First-principles data

amorphous In-Ga mixed oxide with a molar In-to-Ga ratio of 3:1, In atom (bonded to 5 O; 2.88 Å from the defect) at interstitial H (charge -1; as H on metal; nearest metals In at 1.7 Å, In at 2.1 Å, In at 2.9 Å, Ga at 3.0 Å and In at 3.6 Å)
functional: HSE06 on r2SCAN geometries
remark: such values missed their lab check, which had only other elements; a learned potential made the glass; usually not the lowest form at this charge; includes a lasting rearrangement of the glass
quadrupole coupling C_Q of ¹¹⁵In: 308 MHz

amorphous In-Zn mixed oxide with a molar In-to-Zn ratio of 5:1, In atom (bonded to 6 O; 3.31 Å from the defect) at an O vacancy holding two H (charge 0; as two H on metals; the missing O was bonded to 3 In; nearest metals In at 2.0 Å, In at 2.1 Å, In at 2.2 Å, In at 3.3 Å and Zn at 3.3 Å)
functional: HSE06 on r2SCAN geometries
remark: such values missed their lab check, which had only other elements; a learned potential made the glass
quadrupole coupling C_Q of ¹¹⁵In: 174 MHz

amorphous In2O3 (a-In2O3), In atom (bonded to 6 O at 2.07 to 2.37 Å), non-defective cell, melt-quench realization 6
functional: r2SCAN with semicore states
remark: such values missed their lab check, which had only other elements; a learned potential made the glass
quadrupole coupling C_Q of ¹¹⁵In: -137 MHz

amorphous InGaZnO_x (In/Ga/Zn molar ratio 10/1/1), In atom (bonded to 6 O; 4.00 Å from the defect) at an O vacancy with one H 3.3 Å away (charge -1; as H on metal; the missing O was bonded to 2 Ga and 1 Zn; the metals nearest to the vacant site are Ga at 1.6 Å, In at 2.0 Å, Ga at 2.2 Å, Zn at 3.3 Å and In at 3.7 Å)
functional: DFT (r2SCAN)
remark: such values missed their lab check, which had only other elements; a learned potential made the glass; it may ionize in a larger cell; metals trap two of the electrons, and in HSE06 such forms are almost never as stable as charge +1; includes a lasting rearrangement of the glass
quadrupole coupling C_Q of ¹¹⁵In: -108 MHz
field-gradient asymmetry η: 0.83